DFT results

Q: What does r2SCAN+rVV10 give for the reaction O-H* + SnCl4 → O-SnCl3* + HCl on methylated a-SiO₂ slab modeling SiOCH, bearing 2.8 Si-CH₃ groups and 1.4 OH groups per nm² (1.45 nm² supercell) (remark: one patch of a glass that a learned potential made; the slab may have a lower form)?
A: The length of the new Sn-O bond in the product is 1.92 Å.